First-principles data

We ran r2SCAN+rVV10 on the reaction MoH2(C5H5)* + H2 → MoH3* + CpH on amorphous Si3N4 with 4.3 NH2 and 4.3 NH per nm², carrying the product of N-H* + MoCp2H2 → N-MoH2(C5H5)* + CpH (1.16 nm² supercell) (remark: its edge-sharing tetrahedra may be unusually reactive; one patch of a glass that a learned potential made; the slab has a lower form) and found that its length of the new Mo-H bond in the product is 1.69 Å.
We ran r2SCAN+rVV10 on the reaction Ru(tmm)(CO)3 → Ru(tmm)(CO)2* + CO* (Ru(tmm)(CO)3 = tricarbonyl(trimethylenemethane)ruthenium) at a full inhibitor layer of (dimethylamino)trimethylsilane (bound by SiMe3(NMe2) → SiC3H9* + C2H6N*; 1.1 per nm²), less one molecule per cell, on (2×1) oxygen-covered Mo(110) surface (½ ML in threefold sites) (1.82 nm² supercell) (remark: not checked against measurements) and found that its transition-state energy (relative to the separated reactants) is -0.84 eV, its shift of the transition-state energy by the inhibitor (inhibited less uninhibited surface, each at its best site) is -0.38 eV and its reaction energy (from the separated reactants to the adsorbed products) is -1.21 eV.
When ZrCl4 adsorbed on a full inhibitor layer of aniline (bound by aniline → C6H6N* + ½ H2; 2.7 per nm²) on bare (110) face of tungsten (1.48 nm² supercell) is calculated with transition-state theory on rev-vdW-DF2//r2SCAN+rVV10 (remark: not checked against measurements; with estimated vibrations), the Arrhenius activation energy of molecular desorption (250 °C) is 0.52 eV, the log10 of the rate constant of molecular desorption in s⁻¹ (150 °C) is 11.4 and the log10 of the rate constant of molecular desorption in s⁻¹ (250 °C) is 12.6.
When the reaction GaMe3 → C3H8Ga* + H* (by C-H scission, on the surface's metal atoms; GaMe3 = trimethylgallium) at a full inhibitor layer of aniline (bound by aniline → C6H6N* + ½ H2; 4.5 per nm²) on clean (100) surface of TiN (1.78 nm² supercell) is calculated with r2SCAN+rVV10 (remark: not checked against measurements; from a constrained structure, not a true saddle), the transition-state energy (relative to the separated reactants) is 1.44 eV, the activation barrier (from the adsorbed state) is 1.94 eV and the shift of the transition-state energy by the inhibitor (inhibited less uninhibited surface, each at its best site) is 1.17 eV.
When methoxo(methyl)bis(methylcyclopentadienyl)hafnium adsorbed on OH-terminated amorphous InGaZnO₄ (6.9 OH nm⁻²) (1.16 nm² supercell) is calculated with r2SCAN+rVV10 (remark: not checked against measurements; one patch of a glass that a learned potential made; the slab has a lower form), the molecular adsorption energy (negative if bound) is -1.65 eV.
When the reaction O-H* + Ir(MeCp)(chd) → O-Ir(MeCp)(chd·H)* (Ir(MeCp)(chd) = (1,3-cyclohexadiene)(methylcyclopentadienyl)iridium) on OH-terminated amorphous SiO₂ (4.1 OH nm⁻²) (lateral cell area 1.45 nm², under 10 Pa of gas) is calculated with transition-state theory on r2SCAN+rVV10 (remark: this method missed its lab check on sticking probabilities; one patch of a glass that a learned potential made; the saddle may be that of another motion; the slab has a lower form; with estimated vibrations), the log10 of the prefactor of the reaction from the adsorbed state in s⁻¹ (250 °C) is 11.9 and the log10 of the rate constant of the reaction from the adsorbed state in s⁻¹ (250 °C) is 3.6.
We ran r2SCAN+rVV10 on the reaction MoCl5 → MoCl4* + Cl* at a full inhibitor layer of phenylphosphonic acid (bound by PhPO3H2 + OH* → PC6H6O3* + H2O; 3.6 per nm²) on OH-terminated amorphous Al₂O₃ (7.2 OH nm⁻²) (1.11 nm² supercell) (remark: an unconfirmed saddle; one patch of a glass that a learned potential made; the slab has a lower form) and found that its reacting Mo-O distance at the transition state is 2.93 Å, its reacting Cl-Al distance at the transition state is 2.99 Å, its reacting Mo-Cl distance at the transition state is 2.38 Å and its reacting O-Al distance at the transition state is 1.85 Å.
When the reaction O-H* + SiMe2(nOct)(NMe2) → O-SiMe2(nOct)* + HNMe2 (SiMe2(nOct)(NMe2) = (dimethylamino)dimethyl(octyl)silane) on OH-terminated amorphous HfO₂ (6.7 OH nm⁻²) (2.39 nm² supercell) is calculated with HSE06-D3(BJ)//r2SCAN+rVV10 (remark: not checked against measurements; one patch of a glass that a learned potential made), the reaction energy (from the separated reactants to the adsorbed products) is -2.12 eV, the reaction energy (from the separated reactants to the separated products) is -1.41 eV and the desorption energy of the gaseous product is 0.70 eV.
We ran r2SCAN+rVV10 on tris(acetylacetonato)ruthenium adsorbed on a full inhibitor layer of butanethiol (bound by BuSH → C4H9S* + ½ H2; 5.7 per nm²) on bare (0001) face of ruthenium (1.57 nm² supercell) and found that its shortest distance from the molecule's O to an inhibitor's H is 2.40 Å, its height of the precursor's Ru above the undisturbed layer's top heavy atom is 3.9 Å and its net Bader charge of the adsorbed molecule is -0.16 e.
We ran transition-state theory on rev-vdW-DF2//r2SCAN+rVV10 on HfCl4 adsorbed on a full inhibitor layer of pyridine (bound by pyridine → C5H4N* + ½ H2; 5.2 per nm²) on clean c-TaN(100), distorted (lateral cell area 1.54 nm², under 10 Pa of gas) (remark: not checked against measurements; its electronic state is in doubt; the ideal slab's distortion is peculiar to this cell; the reference layer relaxed to a lower form; with estimated vibrations) and found that its log10 of the equilibrium fractional coverage by the intact molecule, ignoring reactions (250 °C) is -10.2.
When the reaction O-H* + Ru(tmm)(CO)3 → O-Ru(CO)3(tmm·H)* (Ru(tmm)(CO)3 = tricarbonyl(trimethylenemethane)ruthenium) at a full inhibitor layer of bis(dimethylamino)dimethylsilane (bound by SiMe2(NMe2)2 + H* → SiC4H12N* + C2H7N; 2.0 per nm²) on amorphous MoO₃ with an OH density of 4.1 nm⁻², as a model of native Mo oxide (1.46 nm² supercell) is calculated with optB88-vdW//r2SCAN+rVV10 (remark: not checked against measurements; a structure isn't fully relaxed; from a constrained structure, not a true saddle; one patch of a glass that a learned potential made), the transition-state energy (relative to the separated reactants) is 0.82 eV, the activation barrier (from the adsorbed state) is 1.58 eV and the shift of the transition-state energy by the inhibitor (inhibited less uninhibited surface, each at its best site) is 0.82 eV.
We ran rev-vdW-DF2//r2SCAN+rVV10 on MoCl5 adsorbed on a full inhibitor layer of acetylacetone (enol) (bound by Hacac + OH* → C5H7O2* + H2O; 2.5 per nm²), less one molecule per cell, on non-crystalline RuO₂ skin on Ru(0001) carrying 3.8 OH groups per nm² (native oxide of ruthenium, modelled) (1.57 nm² supercell) (remark: not checked against measurements; includes a rearrangement of the surface; its electronic state is in doubt; one patch of a glass that a learned potential made) and found that its molecular adsorption energy (negative if bound) is -2.10 eV.